Calculated properties

At the CCSD(T)//ωB97X-D3(BJ) level, the bimolecular oxidative-addition reaction between RhCl(CO)₂(g) and HI(g) producing RhHClI(CO)₂(g) (remark: the same calculation in ωB97M-V missed its lab check on activation energies; its basis overbinds saddles with such heavy atoms, so the barrier is probably too low) shows an enthalpy of the singlet transition state relative to the separated reactants at 298 K of -59.5 kJ mol⁻¹. At the ωB97M(2)//PBE0-D3(BJ) level, the gas-phase reaction WO2Cl2 + SiH4 → WO2HCl + SiH3Cl (remark: not checked against measurements) shows a one-step barrier height in enthalpy at 298 K with respect to the free reactants of 103.9 kJ mol⁻¹. At the ωB97M(2)//PBE0-D3(BJ) level, the gas-phase reaction Ta(NEtMe)5 + NH3 → Ta(NH2)(NEtMe)4 + HNEtMe (remark: not checked against measurements; the barrier from the reactants' complex may be much higher) shows a one-step barrier height in enthalpy at 298 K with respect to the free reactants of 24.9 kJ mol⁻¹. According to PW6B95-D3(BJ)//ωB97X-D3(BJ), the gas-phase reaction CH3C(O)OH + Si(OH)(OSiH3)3 → H2O + Si(OSiH3)3(OC(O)(CH3)) (second reactant: a molecular model of a lone silanol; surface modeled: silica) (remark: not checked against measurements) has an enthalpy of the singlet transition state relative to the separated reactants at 298 K of 22.1 kJ mol⁻¹. According to PBE0-D3(BJ), the gas-phase reaction GeMe3(OEt) → GeMe3(OH) + C2H4 (remark: not checked against measurements) has a one-step enthalpic barrier at 298 K of 258.5 kJ mol⁻¹ and a STS − S_reactants at 298 K and 1 bar, single step of 5 J/(mol K). According to ωB97M(2)//PBE0-D3(BJ), the gas-phase reaction Ge(NMe2)2 → GeH(NMe2) + MeN=CH2 (remark: not checked against measurements) has a one-step enthalpic barrier at 298 K of 159.4 kJ mol⁻¹. At the ωB97M-V//PBE0-D3(BJ) level, the gas-phase reaction GaCl2(NiPr2) → GaCl2(NHiPr) + propene (remark: not checked against measurements) shows a one-step enthalpic barrier at 298 K of 294.5 kJ mol⁻¹, a ΔG^‡ for one step at 298 K, 1 bar of 292 kJ mol⁻¹, a ΔG^‡ for one step at 500 K, 1 bar of 291 kJ mol⁻¹ and a ΔG^‡ for one step at 700 K, 1 bar of 290 kJ mol⁻¹. At the CCSD(T)//PBE0-D3(BJ) level, the gas-phase reaction Ir(MeCp)(chd) + H2 → IrH(chd) + MeCpH (chd: 1,3-cyclohexadiene) (remark: not checked against measurements; the saddle lies below the separated products; oxidative addition wasn't searched) shows a one-step barrier height in enthalpy at 298 K with respect to the free reactants of 154.0 kJ mol⁻¹. According to ωB97M(2)//PBE0-D3(BJ), the gas-phase reaction BEt3 + H2S → BEt2(SH) + C2H6 (remark: not checked against measurements; the barrier from the reactants' complex may be much higher) has a one-step barrier height in enthalpy at 298 K with respect to the free reactants of 83.7 kJ mol⁻¹. According to CCSD(T)//PBE0-D3(BJ), the gas-phase reaction As(OMe)3 + NH3 → As(NH2)(OMe)2 + MeOH (remark: not checked against measurements; the barrier from the reactants' complex may be much higher) has a one-step barrier height in enthalpy at 298 K with respect to the free reactants of 133.2 kJ mol⁻¹. At the PBE0-D3(BJ)//ωB97X-D3(BJ) level, the gas-phase abstraction TiCpCl3 + CH3 → TiCpCl2 + CH3Cl (remark: the same calculation in ωB97M-V missed its lab check on activation energies) shows an enthalpy of the doublet transition state relative to the separated reactants at 298 K of 27.4 kJ mol⁻¹. At the r2SCAN-D4//ωB97X-D3(BJ) level, the gas-phase formation of Sn(HCOO)Cl₃ and HCl from SnCl₄ and HCOOH by protonolysis (remark: the same calculation in ωB97M-V missed its lab check on activation energies) shows an enthalpy of the singlet transition state relative to the separated reactants at 298 K of 34.4 kJ mol⁻¹. At the ωB97M-V//ωB97X-D3(BJ) level, H + WCl₆ → HCl + WCl₅ (abstraction, gas phase) (remark: this method missed its lab check on activation energies; a lower saddle may exist; strong spin-orbit coupling is left out) shows an enthalpy of the doublet transition state relative to the separated reactants at 298 K of 5.9 kJ mol⁻¹. At the PW6B95-D3(BJ)//ωB97X-D3(BJ) level, the protonolysis channel of the gas-phase TiF₄ + CH₃CH(CH₃)OH reaction leading to Ti(CH₃CH(CH₃)O)F₃ + HF (remark: the same calculation in ωB97M-V missed its lab check on activation energies) shows an enthalpy of the singlet transition state relative to the separated reactants at 298 K of 14.5 kJ mol⁻¹. At the CCSD(T)//ωB97X-D3(BJ) level, the gas-phase reaction Al(CH3)3 + HOSiH2OSiH2OH → Al(OSiH2OSiH2OH)(CH3)2 + CH4 (second reactant: a molecular model of a pair of neighbouring silanols; surface modeled: silica) (remark: not checked against measurements; a proton relay through the neighboring OH wasn't searched, and can be far lower) shows an enthalpy of the singlet transition state relative to the separated reactants at 298 K of -26.1 kJ mol⁻¹. According to PW6B95-D3(BJ)//ωB97X-D3(BJ), the gas-phase protolysis Ir(EtCp)(cod) + N2H4 → Ir(NH2NH)(cod) + EtCpH (EtCpH: 1-ethylcyclopentadiene, cod: 1,5-cyclooctadiene) (remark: the same calculation in ωB97M-V missed its lab check on activation energies; the saddle lies below the separated products) has an enthalpy of the singlet transition state relative to the separated reactants at 298 K of 129.4 kJ mol⁻¹. At the r2SCAN-D4//ωB97X-D3(BJ) level, the gas-phase ligand exchange TiI4 + SiH3N(CH3)2 → Ti(N(CH3)2)I3 + SiH3I (remark: not checked against measurements) shows an enthalpy of the singlet transition state relative to the separated reactants at 298 K of 64.3 kJ mol⁻¹. At the ωB97M-V//PBE0-D3(BJ) level, the gas-phase reaction Ga(NEtMe)3 → Ga(NHMe)(NEtMe)2 + C2H4 (remark: not checked against measurements) shows a one-step enthalpic barrier at 298 K of 269.6 kJ mol⁻¹, a ΔG^‡ for one step at 298 K, 1 bar of 269 kJ mol⁻¹, a ΔG^‡ for one step at 500 K, 1 bar of 270 kJ mol⁻¹ and a ΔG^‡ for one step at 700 K, 1 bar of 271 kJ mol⁻¹. At the RPBE//PBE0-D3(BJ) level, the gas-phase reaction Hf(CH3)2Cp2 → Hf(cyclo[CCHCHCHCH])(CH3)Cp + CH4 (remark: the same calculation in ωB97M-V missed its lab check on main-group barriers) shows an enthalpy barrier at 298 K for one step of 221.9 kJ mol⁻¹. At the ωB97M-V//PBE0-D3(BJ) level, the gas-phase reaction GaCl2(NEtMe) → GaHCl2 + MeN=CHMe (remark: not checked against measurements) shows a one-step enthalpic barrier at 298 K of 162.1 kJ mol⁻¹, a ΔG^‡ for one step at 298 K, 1 bar of 166 kJ mol⁻¹, a ΔG^‡ for one step at 500 K, 1 bar of 168 kJ mol⁻¹ and a ΔG^‡ for one step at 700 K, 1 bar of 169 kJ mol⁻¹. At the PBE0-D3(BJ) level, the gas-phase reaction SiH3(NMe2) → SiH2 + HNMe2 (remark: not checked against measurements; the saddle lies below the separated products) shows a one-step enthalpic barrier at 298 K of 260.7 kJ mol⁻¹ and a STS − S_reactants at 298 K and 1 bar, single step of 2 J/(mol K). At the r2SCAN-D4//PBE0-D3(BJ) level, the gas-phase reaction V(OiPr)4 → V(OH)(OiPr)3 + propene (remark: not checked against measurements) shows a one-step enthalpic barrier at 298 K of 220.3 kJ mol⁻¹. At the PW6B95-D3(BJ)//ωB97X-D3(BJ) level, the gas-phase reaction Si(CH3)2(N(CH3)2)2 + cyclo[CH2SiH2CH2SiH2] → Si(CH3)2(N(CH3)2)(CH2SiH2CH2SiH2N(CH3)2) (second reactant: a molecular model of a carbosilane ring of two Si; surface modeled: a low-k organosilicate) (remark: not checked against measurements) shows an enthalpy of the singlet transition state relative to the separated reactants at 298 K of 139.3 kJ mol⁻¹. According to PBE0-D3(BJ), the gas-phase reaction Ge(NEtMe)2 → Ge(NHMe)(NEtMe) + C2H4 (remark: not checked against measurements) has a one-step enthalpic barrier at 298 K of 274.4 kJ mol⁻¹ and a STS − S_reactants at 298 K and 1 bar, single step of 5 J/(mol K). At the ωB97M(2)//PBE0-D3(BJ) level, the gas-phase reaction Sr(NEtMe)2 → SrH(NEtMe) + MeN=CHMe (remark: not checked against measurements; the saddle lies below the separated products) shows a one-step enthalpic barrier at 298 K of 87.7 kJ mol⁻¹. At the CCSD(T)//PBE0-D3(BJ) level, the gas-phase reaction BiH2(vinyl) → BiH + C2H4 (remark: not checked against measurements; the products need a change of spin) shows a one-step enthalpic barrier at 298 K of 115.5 kJ mol⁻¹. According to PBE0-D3(BJ), the gas-phase reaction InMe2(NHMe) → InHMe2 + HN=CH2 (remark: not checked against measurements) has a one-step enthalpic barrier at 298 K of 138.0 kJ mol⁻¹ and a STS − S_reactants at 298 K and 1 bar, single step of -16 J/(mol K). At the CCSD(T)//PBE0-D3(BJ) level, the gas-phase reaction TaCl4(NHEt) → TaHCl4 + HN=CHMe (remark: not checked against measurements; the saddle lies below the separated products) shows a one-step enthalpic barrier at 298 K of 159.3 kJ mol⁻¹. At the r2SCAN-D4//PBE0-D3(BJ) level, the gas-phase reaction Al(N(CH3)2)2(hfac) → Al(CH3NCH2)(hfac) + HN(CH3)2 (hfac: hexafluoroacetylacetonate) (remark: the same calculation in ωB97M-V missed its lab check on main-group barriers; the saddle lies below the separated products) shows an enthalpy barrier at 298 K for one step of 208.1 kJ mol⁻¹. At the ωB97M(2)//ωB97M-V level, the gas-phase reaction SiH3(GeH3) → SiH2 + GeH4 (remark: the same calculation in ωB97M-V missed its lab check; the saddle lies below the separated products) shows a one-step enthalpic barrier at 298 K of 206.8 kJ mol⁻¹. At the PBE0-D3(BJ) level, the gas-phase reaction SiCl3(NHiPr) → SiCl3(NH2) + propene (remark: not checked against measurements) shows a one-step enthalpic barrier at 298 K of 285.2 kJ mol⁻¹ and a STS − S_reactants at 298 K and 1 bar, single step of 2 J/(mol K). At the ωB97M-V//ωB97X-D3(BJ) level, the gas-phase reaction H2O + cyclo[OSiH2OSiH2] → HOSiH2OSiH2OH (second reactant: a molecular model of a siloxane ring of two Si; surface modeled: silica) (remark: not checked against measurements) shows an enthalpy of the singlet transition state relative to the separated reactants at 298 K of 42.5 kJ mol⁻¹.